We ran SevenNet-0 (machine-learned potential) on Na2Sc2As2O [I4/mmm] (remark: doubtful: it includes the strain energy of another functional's geometry) and found that its ΔHf is -1.5 eV/atom.